Calculated properties

crystal & system & method & remark & stable charge across the gap of Si0.5Ge0.5 [e] \\
\hline
Ge dangling bond (backed by two Si and one Ge) with added OH near the interface of SiO2 on relaxed Si0.5Ge0.5(001) & Si0.5Ge0.5 side of interface 1, d = 0.9 Å & TASK & one site in one model; shallow levels aren't counted; a lower structure may be missing & 0.00 \\